Ag2(NO3)F (space group P-6m2, no. 187) was studied in DFT (r2SCAN), where its ρ equals 4.94 g/cm3, its energy relative to competing phases equals 127 meV per atom and its E_coh equals 3.27 eV atom⁻¹.
V3O4 (space group I41md) was studied in hybrid DFT (HSE06), where its formation enthalpy equals -2.62 eV atom⁻¹.
Within DFT (r2SCAN), Mg3In2N4 (space group Pna21, no. 33) (no spin) is found to have a mean atomic volume of 13.9 Å3/atom.
Within r2SCAN+D4, 1T-VS2 (space group P-3m1) is found to have a mean atomic volume of 17.7 Å3/atom.
Within r2SCAN+rVV10, ordered In0.5Al0.5Bi (space group Pccm, no. 49) is found to have a net magnetic moment μ of 0.00 μ_B/atom.
Within DFT (r2SCAN), Zr2Co2NiCuIn2 (space group P-4m2, no. 115) is found to have a largest local moment of 1.57 μ_B, a volume magnetization μ_0M of 0.28 T, a modulus of the electron spin polarization P(E_F) of 11 % and an energy change from FM to the most stable non-FM ordering of 20.4 meV per magnetic atom.
Ge2O3(TeO3) (space group P31m) was studied in DFT (r2SCAN), where its formation enthalpy equals -1.46 eV atom⁻¹.
CoAl2Se4 (space group P-42c, no. 112) was studied in r2SCAN+rVV10, where its mean atomic volume equals 23.3 Å3/atom.
Within DFT (r2SCAN), a (121) slab of MgFe4P2 (space group Pnnm, no. 58) is found to have an electron work function of 4.21 eV.
CdGa2Bi2Se (space group P63mc, no. 186) was studied in r2SCAN+rVV10, where its bulk modulus B equals 47 GPa.
BiCrBPTe6 (space group P21, no. 4) was studied in r2SCAN+rVV10, where its mean atomic volume equals 27.9 Å3/atom.
Within r2SCAN+rVV10, Ru3AlSb4 (space group R-3m, no. 166) is found to have a ρ of 8.82 g/cm3, an energy relative to competing phases of 263 meV per atom, an E_coh of 4.51 eV atom⁻¹ and a density of states at the Fermi energy of 0.41 per eV per atom.
A (10-11) slab of calcium carbonate (space group P63/mmc, no. 194) was studied in DFT (r2SCAN) (remark: may be polar), where its surface energy equals 1.14 J/m^2. Experimentally, CaCO3 (calcite, R-3c) has a surface energy of 0.23 J/m² ((10-11) face).
Within r2SCAN+rVV10, MoMn3As3 (space group C2/m, no. 12) is found to have a net magnetic moment μ of 0.00 μ_B/atom.
Within DFT (r2SCAN), a (10-10) slab of chromium nitride (space group P-6m2, no. 187) is found to have a surface energy of 1.94 J/m^2.
Cu3Cd2O5 (space group Cmmm, no. 65) was studied in r2SCAN+U, where its largest local moment equals 0.59 μ_B, its volume magnetization μ_0M equals 0.00 T and its energy change from FM to the most stable non-FM ordering equals -164.2 meV per magnetic atom.